Computed values

Nb2O7Pb2 pyrochlore, -2.4% biaxial strain in the (001) plane, other dimensions held by PBE → average in-plane normal stress (+ tensile, − compressive) -8.978 GPa
AlBNP in P-6m2, +3% shear strain between [1-100] and [11-20] by LDA (remark: without LO-TO splitting) → top zone-centre optical mode 1056 cm^-1
CdInO4Sc in R3m, no. 160, at 5 GPa by PBEsol → ΔV/V -3.129 %
WO3 in Pm-3m, -0.8% biaxial strain in the (110) plane by LDA (remark: without LO-TO splitting) → top zone-centre optical mode 602 cm^-1
Ca2O6SnTi in Amm2, no. 38 by rigid-ion Morse (force field) (remark: doubtful) → bulk modulus B0 167 GPa
CdHgTe3Zn in Imm2, no. 44 by PW91 → hole effective mass mh* harmonically averaged over directions 0.094 m₀
Cl2NPSn2, 2D slab by PBEsol → computed E_gap 0.62 eV
Mn2Pd in P-3m1, no. 164 by r²SCAN (remark: not the ground state; doubtful: it includes the strain energy of another functional's geometry) → E_f -0.10 eV/atom